First-principles data

We ran HSE06 on an O vacancy plus N close to the interface between monoclinic-phase HfO₂(001) and amorphous SiO₂ (z = 0.5 Å into m-HfO₂, with z = 0 at interface 2) (remark: one site in one model; this method missed its lab check) and found that its a_iso (14N, atom with the most spin, q = 0) is 23.7 MHz.